Task: estimate the HSE result for orthorhombic KCdCl3(101) (Pnma, #62) (outermost layer Cl, subsurface K, from the bulk band edges).
Answer: ionization energy 8.08 eV

Q: What does r2SCAN+rVV10 give for tetragonal BaSrRh2Ge2 (P4mm, #99)?
A: The layer strain when freed is 0.2 %, the layer spacing in the crystal is 9.23 Å and the shortest contact between layers is 4.71 Å.

Q: What does r²SCAN give for the neutral V_Cs defect in cubic Cs2AcPuO6 (Fm-3m, #225) (Cs-rich chemical potentials)?
A: The unrelaxed formation energy is 4.93 eV.

Task: estimate the r2SCAN+rVV10 result for triclinic CuP15(1-10) (P-1, #2) (outermost layer 2 P, subsurface P, from the bulk band edges).
Answer: ionization energy 5.31 eV

Q: What does r2SCAN+rVV10 give for the (010) surface of BaZnAl (Cmcm) (ending in Ba over Zn)?
A: The work function is 2.39 eV.

Q: What does HSE give for orthorhombic In4As3P(100) (Pmm2, #25) (outermost layer In2AsP, subsurface In2As2, from the bulk band edges)?
A: The electron affinity is 4.64 eV.

Task: estimate the HSE result for rhombohedral Sr4RhO6(02-21) (R-3c, #167) (outermost layer O (out of Sr2O2), subsurface Sr2Rh, from the bulk band edges).
Answer: ionization energy 4.29 eV

Q: What does r2SCAN+U give for monoclinic Ca5CoO6(111) (C2/m, #12) (outermost layer Ca2O2, subsurface CaCoO2)?
A: The outer atoms move out from slab middle (O) is -0.09 Å and the outer atoms move out from slab middle (Ca) is 0.03 Å.

Task: estimate the HSE result for Ti interstitial migration in BN (zinc-blende, q=+2) (remark: this method missed its lab check).
Answer: migration barrier (in all three dimensions) 1.06 eV

Q: What does r²SCAN give for the neutral V_Ge defect in hexagonal Cu2Ge (P-62m, #189) (Wyckoff position 2d (1/3, 2/3, 0.5), Ge-rich conditions)?
A: The unrelaxed formation energy is 0.34 eV and the change of net moment is 0.0 μB.

Q: What does r²SCAN give for A15 Nb3Sb(100) (outermost layer Nb2Sb, subsurface Nb and, on the other side, outermost layer Nb, subsurface Nb2Sb)?
A: The mean surface energy is 2.21 J/m² and the mean tensile surface stress averaged over directions is 2.3 N/m.

Q: What does r2SCAN with HSE06 band edges give for the S_i defect in B3 BeS?
A: The emission width at 300 K (electron capture at charge +1) is 0.42 eV.

Task: estimate the r2SCAN+rVV10 with HSE06 band edges result for the K_Ba defect in tetragonal Ba2HfSe2S2 (I4/mmm, #139) (in the growth regime where the defect forms most readily) (remark: further charges may be stable).
Answer: formation energy with Fermi level at valence band top (charge +1) 1.79 eV, formation energy with Fermi level at valence band top (charge 0) 0.93 eV and formation energy with Fermi level at valence band top (charge -1) 1.12 eV

Q: What does r2SCAN+rVV10 give for monoclinic NiPtSe4(100) (P2/m, #10) (outermost layer Se, subsurface Se and NiPt)?
A: The cleavage energy is 31.3 meV/Å² and the tensile surface stress averaged over directions is 0.9 N/m.

Task: estimate the DD-RSH-CAM result for the As_Ge defect in tetragonal GeS2 (I-42d, #122).
Answer: transition level above valence band (+1/0) 2.42 eV, transition level below conduction band (+1/0) 2.01 eV, transition level above valence band (0/-1) 2.45 eV and transition level below conduction band (0/-1) 1.97 eV

Task: estimate the r²SCAN result for the (011) surface of GaAl3N4 (Pm) (ending in GaAlN2 over Al2N2, from the bulk band edges).
Answer: ionization energy 6.17 eV